DFT results

We ran HSE06 on O on C's site with added H near the interface of nitrided SiO2 on the polar faces of 4H-SiC (3.3 Å deep on the 4H-SiC side of interface 1, nitrided SiO₂/Si-face 4H-SiC(0001)) (remark: one site in one model; one charge is only metastable; this method missed its lab check) and found that its thermodynamic transition level ε(+2/+1) relative to the 4H-SiC valence band maximum is -1.18 eV.

When C on Si's site near the interface of Al2O3 on 4H-SiC(0001) (3.4 Å into the 4H-SiC from interface 1, the Si face, (0001), of 4H-SiC against Al2O3, at a site bonded to 4 C) is calculated with HISS (remark: one site in one model; a metastable level in HSE06; the same calculation in HSE06 missed its lab check), the thermodynamic transition level ε(-1/-2) relative to the 4H-SiC valence band maximum is 3.63 eV.